{"formula": "CoGaPtTi", "sg": "F-43m, No. 216", "xc": "r²SCAN", "shear modulus G [GPa]": 73, "Young's modulus (Y) [GPa]": 194}
{"formula": "AlLu3O6", "sg": "Cmc21, No. 36", "xc": "HSE06", "calculated minimum direct band gap [eV]": 5.89, "calculated E_gap with SO coupling [eV]": 5.78}
{"formula": "KN2Ta", "sg": "R3, No. 146", "xc": "r²SCAN", "volume per atom [Å³ per atom]": 21.1}
{"formula": "Lu2MgO4", "sg": "Fd-3m, No. 227", "xc": "HSE06", "calculated minimum direct band gap [eV]": 5.44}
{"formula": "Ga8La7O24Y", "sg": "Pm, No. 6", "xc": "HSE06", "density [g/cm^3]": 7.10, "signed distance to the hull of all other phases (positive above) [meV/atom]": 29}
{"formula": "SiSe", "sg": "Cmc21", "case": "(010) surface", "xc": "r2SCAN+rVV10", "surface energy per unit area [J/m2]": 0.14}
{"formula": "Ir2AgAs2Cl", "sg": "I4/mmm", "case": "face: (0 0 1)", "xc": "r²SCAN", "area-averaged γ of the equilibrium crystal shape (ECS) [J/m2]": 0.36, "fractional area of the dominant set of symmetry-equivalent faces on the Wulff polyhedron [%]": 77, "Wulff shape flatness": 6.88, "elongation ratio of the Wulff shape": 1, "sphericity Ψ of the equilibrium particle shape": 0.54, "E_f of a 5 nm nanoparticle [eV atom⁻¹]": -0.292}
{"formula": "Zn2P3N6", "sg": "I-43m", "xc": "r²SCAN", "EST (hole) [eV]": 1.04, "depth of the in-gap state of the self-trapped hole [eV]": 2.22}
{"formula": "Al2As2CdTe", "sg": "Cmc21, No. 36", "xc": "r²SCAN", "density [g/cm^3]": 4.65, "E_coh [eV atom⁻¹]": 3.26}
{"formula": "TlErZnS3", "sg": "Cmcm", "xc": "r²SCAN", "volume per atom [Å³ per atom]": 24.4}
{"formula": "B16WZr7", "sg": "P6/mmm, No. 191", "xc": "LDA", "ΔHf [eV atom⁻¹]": -0.98}
{"formula": "ordered Sr0.5Ca0.5I2", "sg": "P2/c, No. 13", "xc": "r2SCAN+rVV10", "bulk modulus B [GPa]": 21}